Simulation summary

formula	system	theory	remark	result
ZrCl4 on clean 4H-SiC(11-20)	not dissociated, surface concentration 0.93E14 cm-2	r²SCAN+rVV10	-	shortest bond from adsorbate Cl to surface Si 2.21 Å; shortest bond from adsorbate Zr to surface C 2.18 Å; largest change in Zr-Cl bond length on adsorption 0.294 Å
atomic Cl adsorbed on PtSi(011) (indexed with b < a < c, Si termination) pre-dosed to 5.1 Cl per nm²	periodic surface cell of 1.58 square nanometres	rev-vdW-DF2	the surface itself rearranges; the layer rearranges into a higher form than its reference, and a lower one may exist	shortest bond from adsorbate Cl to surface Si 2.06 Å